First-principles data

Zn$_{4}$S$_{3}$Se (space group P3m1), neutral Zn vacancy (site 1 of 4), 32-atom cell by DFT (LDA) => mean outward displacement of first-shell atoms from the defect site -0.068 Å, maximum host-atom displacement 0.121 Å
CrFe2Al (space group Fm-3m), (110) surface, 5.9 Å film by MACE-MPA-0 (machine-learned potential) => surface energy γ 2.11 J/m²